Crystal  Space group  Functional  Remark  E_form [eV per atom]
Cs2Pb2IBr5  I4/mmm  SCAN  -  -1.5
K3B2Ta2NbO12  Amm2  r2SCAN  -  -2.9
orthorhombic ZnSiN2  Pna21  PBEsol  doubtful: it includes the strain energy of another functional's geometry  -0.9
MnCo6Pt  P4/mmm  PET-OMat-S (machine-learned potential)  -  0.0
LiFe6Si2Ge2  R3m  LDA  doubtful: it includes the strain energy of another functional's geometry  -0.3
Ti2Nb2C3N  I4/mmm  PBEsol  -  -1.0
InPb4Te5  I4/mmm  PBEsol  -  -0.3
TaNbW2SeS7  Pm  r²SCAN+rVV10  doubtful: it includes the strain energy of another functional's geometry  -1.0